DFT results

Q: What does DFT-r2SCAN give for interstitial Rh in MoSi2 in I4/mmm (remark: not checked against measurements; may not be converged with the cell's size)?
A: The Rh defect formation energy (reference: elemental bulk Rh) is 3.78 eV.

Q: What does optB86b-vdW on r2SCAN geometries give for substitutional silicon on the nitrogen site in divanadium nitride (V2N) in P-31m (lowest of the nonequivalent sites, elemental-reference or zero-vacancy-energy bounds for the rich limits, equilibrium with other compounds disregarded) (remark: not checked against measurements)?
A: The defect formation energy of dissolved Si, V-rich chemical potentials, bulk Si reference is 2.36 eV and the defect formation energy of dissolved Si, N-rich chemical potentials, bulk Si reference is 5.65 eV.

Q: What does PBEsol on rescaled r2SCAN geometries give for the fluorine interstitial in vanadium mononitride (VN) in P-6m2 (most stable position, F coordination: 3 V + 6 N, F source: F2(g)) (remark: not checked against measurements)?
A: The energy of solution ΔE_sol (ZPE not included) is 2.39 eV and the ZPE-corrected solution energy (ZPE from r2SCAN) is 2.48 eV.

Q: What does DFT-r2SCAN give for Cd on Ni's site in Ni2Si in Pnma (the lowest of the inequivalent sites) (remark: not checked against measurements)?
A: The solution energy of Cd relative to bulk Cd and bulk Ni is 2.71 eV.

Task: estimate the r2SCAN on r2SCAN+rVV10 geometries result for one CH4 molecule in GeS2 with an amorphous structure (most stable site in a single supercell, center 3.28 Å from the nearest unperturbed host atom, shortest guest–host distance d(H–S) = 2.98 Å) (remark: not checked against measurements; a learned potential made the glass).
Answer: solution energy E_sol (gas-phase reference, negative = bound) -0.04 eV

Task: estimate the PBEsol on rescaled r2SCAN geometries result for F at a vacancy trap on the Al sublattice of Ti2AlN in P6_3/mmc (F coordination: 3 Ti, incl. E_f(V_Al) vs. elemental Al, F source: F2 gas) (remark: not checked against measurements).
Answer: energy of solution ΔE_sol (ZPE not included) -1.18 eV and ZPE-corrected solution energy (ZPE from r2SCAN) -1.15 eV

Q: What does optB86b-vdW on r2SCAN geometries give for Mn on Rh's site in RhSi in Pnma (remark: not checked against measurements)?
A: The solution energy of Mn relative to bulk Mn and bulk Rh is 1.24 eV.

Task: estimate the r2SCAN+rVV10 on r2SCAN geometries result for an extra W atom in hydrogenated amorphous silicon carbonitride (SiCN:H) with 21% H (charge +1, Fermi level at mid-gap, mean over cells' lowest sites) (remark: not checked against measurements; the glass is a bond-switching model; the guest binds to a flaw of the glass in some cells; the glass settled further in some cells).
Answer: formation energy in the W-rich limit (bulk W reference) 1.81 eV and incorporation energy relative to an isolated W atom -6.55 eV

Q: What does PBEsol on rescaled r2SCAN geometries give for the chlorine interstitial in palladium silicide (Pd2Si) in P-62m (lowest-energy site, Cl coordinated by 9 Pd and 2 Si, host Si atoms relaxed off their lattice sites, Cl supplied by HCl releasing H2) (remark: not checked against measurements)?
A: The energy of solution ΔE_sol (ZPE not included) is 3.46 eV and the ZPE-corrected solution energy (ZPE from r2SCAN) is 3.44 eV.

Task: estimate the DFT-r2SCAN result for Br trapped at a vacancy in Pd in Fm-3m (Br next to 12 Pd, including the vacancy's formation, Br taken from HBr with release of H2) (remark: not checked against measurements; run without spin, though r2SCAN would give the crystal moments).
Answer: energy of solution ΔE_sol (ZPE not included) 1.71 eV and E_sol (with ZPE) 1.69 eV

Task: estimate the RPBE on r2SCAN geometries result for substitutional rhenium on the nickel site in Ni2Al3 in P-3m1 (Δμi ≤ 0 and vacancy E_f ≥ 0 as the only bounds on the rich limits, no limits from other compounds) (remark: not checked against measurements).
Answer: defect formation energy of dissolved Re, Ni-rich chemical potentials, bulk Re reference 2.17 eV and defect formation energy of dissolved Re, Al-rich chemical potentials, bulk Re reference 0.68 eV

Task: estimate the DFT-r2SCAN result for an extra Rh atom in amorphous Na2Si2O5 (charge -1, Fermi level at mid-gap, mean over cells' lowest sites) (remark: not checked against measurements; a learned potential made the glass).
Answer: formation energy in the Rh-rich limit (bulk Rh reference) 3.86 eV and incorporation energy relative to an isolated Rh atom -1.55 eV

Q: What does RPBE on r2SCAN geometries give for Bi on Ir's site in IrAl in Pm-3m (remark: not checked against measurements; may not be converged with the cell's size)?
A: The solution energy of Bi relative to bulk Bi and bulk Ir is 6.09 eV.

Task: estimate the RPBE on r2SCAN geometries result for amorphous Cu50Zr50 with one added Zr atom (optimized from starting points in the largest free-volume pockets, avg. over sites) (remark: not checked against measurements; a learned potential made the glass).
Answer: formation energy in the Zr-rich limit (bulk Zr reference) 0.65 eV and E_sol(TS) of the lowest-barrier hop, ref. bulk Zr 1.79 eV

Task: estimate the optB86b-vdW on r2SCAN geometries result for substitutional silver on the silicon site in trimolybdenum silicide (Mo3Si) in Pm-3n (remark: not checked against measurements).
Answer: solution energy of Ag relative to bulk Ag and bulk Si 2.55 eV

Q: What does RPBE on r2SCAN geometries give for a rhodium substitutional in niobium metal (Nb) in Im-3m (remark: not checked against measurements)?
A: The Rh defect formation energy (reference: elemental bulk Rh) is -1.26 eV.

Q: What does PBEsol on rescaled r2SCAN geometries give for the bromine interstitial in OsAl in Pm-3m (energetically preferred site, Br with 2 Al and 4 Os neighbors, HBr as the Br source, H2 released) (remark: not checked against measurements; the small cell strains the interstitial, raising its energy)?
A: The energy of solution ΔE_sol (ZPE not included) is 8.30 eV and the ZPE-corrected solution energy (ZPE from r2SCAN) is 8.32 eV.

Q: What does DD-PBE0 on r2SCAN geometries give for an extra Co atom in hydrogenated amorphous silicon carbonitride (SiCN:H) with 21% H (charge 0, mean over cells' lowest sites) (remark: not checked against measurements; the glass is a bond-switching model; the guest binds to a flaw of the glass in some cells; the glass settled further in some cells)?
A: The incorporation energy relative to an isolated Co atom is -2.77 eV.

Q: What does DFT-r2SCAN give for the fluorine interstitial in Nb4N3 in I4/mmm (most stable configuration, F on the site of a displaced N atom, 6 Nb and 6 N neighboring F, host N left off lattice positions, relative to F2 gas) (remark: not checked against measurements; the lowest interstitial has a host atom off its site, which may take a high barrier to reach)?
A: The energy of solution ΔE_sol (ZPE not included) is -1.15 eV and the E_sol (with ZPE) is -1.14 eV.

Q: What does DFT-r2SCAN give for substitutional rhodium on the tantalum site in Ta4N3 in I4/mmm (vacancy-ordered rock-salt structure, lowest-energy inequivalent site) (remark: not checked against measurements; the ideal crystal is unstable in this method)?
A: The solution energy of Rh relative to bulk Rh and bulk Ta is 1.67 eV.

Task: estimate the DD-PBE0 on r2SCAN geometries result for amorphous MgSiO3 with one added Zn atom (for q = 0, averaged over cells with only the lowest-energy site of each counted) (remark: not checked against measurements; a learned potential made the glass).
Answer: incorporation energy relative to an isolated Zn atom 0.10 eV

Q: What does r2SCAN+rVV10 give for one H2O molecule in GeSe2 with an amorphous structure (most stable site in a single supercell, center 3.08 Å from the nearest unperturbed host atom, shortest guest–host distance d(H–Se) = 2.54 Å) (remark: not checked against measurements; a learned potential made the glass)?
A: The solution energy E_sol (gas-phase reference, negative = bound) is -0.56 eV and the E_sol(with ZPE) − E_sol(without ZPE) is 0.06 eV.

Task: estimate the RPBE on rescaled r2SCAN geometries result for S at a vacancy trap on the Al sublattice of niobium trialuminide (NbAl3) in I4/mmm (lowest-energy Al site, S coordinated by 4 Nb and 8 Al, vacancy formation energy included, S referenced to S2 gas and Al to the pure element) (remark: not checked against measurements).
Answer: energy of solution ΔE_sol (ZPE not included) 1.41 eV and ZPE-corrected solution energy (ZPE from r2SCAN) 1.43 eV

Q: What does DFT-r2SCAN give for the lithium interstitial in molybdenum phosphide (MoP) in P-6m2 (remark: not checked against measurements)?
A: The Li defect formation energy (reference: elemental bulk Li) is 1.82 eV.

Task: estimate the PBEsol on r2SCAN geometries result for W_i in a-Si:H ([H] = 10 at.%) (for q = 0, averaged over cells with only the lowest-energy site of each counted) (remark: not checked against measurements; a learned potential made the glass; this method may prefer other sites).
Answer: formation energy in the W-rich limit (bulk W reference) -0.17 eV and incorporation energy relative to an isolated W atom -9.32 eV

Task: estimate the r2SCAN+rVV10 on r2SCAN geometries result for an extra Mo atom in amorphous MgAl2O4 (charge +1, Fermi level at mid-gap, mean over cells' lowest sites) (remark: not checked against measurements; a learned potential made the glass).
Answer: formation energy in the Mo-rich limit (bulk Mo reference) 3.81 eV and incorporation energy relative to an isolated Mo atom -2.18 eV

Task: estimate the r2SCAN on r2SCAN+rVV10 geometries result for one H2O molecule in Hf2Si2O5N2 with an amorphous structure (most stable site in a single supercell, center 2.17 Å from the nearest unperturbed host atom, shortest guest–host distance d(H–O) = 1.76 Å) (remark: not checked against measurements; a learned potential made the glass; for the intact gas, which may also react with the glass).
Answer: solution energy E_sol (gas-phase reference, negative = bound) -0.64 eV

Q: What does DFT-r2SCAN give for the bound vacancy–nitrogen pair in osmium (Os) in P6_3/mmc (nitrogen uptake from NH3 with H2 evolution, at a site bordered by 3 Os, counting the cost of creating the vacancy) (remark: not checked against measurements)?
A: The energy of solution ΔE_sol (ZPE not included) is 5.40 eV and the E_sol (with ZPE) is 4.98 eV.

Task: estimate the optB86b-vdW on r2SCAN geometries result for the manganese interstitial in hafnium (Hf) in P6_3/mmc (remark: not checked against measurements).
Answer: Mn defect formation energy (reference: elemental bulk Mn) 1.78 eV

Task: estimate the r2SCAN+rVV10 on r2SCAN geometries result for amorphous ZrO2 with one added Ga atom (q = +3, EF = Eg/2 above the VBM, average of the lowest-energy sites of all cells) (remark: not checked against measurements; a learned potential made the glass).
Answer: formation energy in the Ga-rich limit (bulk Ga reference) -1.91 eV and incorporation energy relative to an isolated Ga atom -4.94 eV

Q: What does DFT-r2SCAN give for amorphous TiO2 with one added W atom (q = +4, EF = Eg/2 above the VBM, average of the lowest-energy sites of all cells) (remark: not checked against measurements; a learned potential made the glass; charge or spin leaves the guest in some cells)?
A: The formation energy in the W-rich limit (bulk W reference) is -3.97 eV and the incorporation energy relative to an isolated W atom is -11.90 eV.

Q: What does PBEsol on r2SCAN geometries give for substitutional tantalum on the nickel site in nickel disilicide (NiSi2) in Fm-3m (remark: not checked against measurements)?
A: The solution energy of Ta relative to bulk Ta and bulk Ni is 2.97 eV.